{"compound": "interstitial C at the Σ9 (221)[1-10] symmetric tilt grain boundary in fluorite CoSi2", "system": "A = 1.27 nm² per solute", "method": "RPBE", "remark": "not checked against measurements; it's nearly two separate defects in one place", "segregation energy from its most stable form, which pushes one Co off its site into an interstice, in bulk CoSi2 (negative if bound) (most stable site) [eV]": -0.58}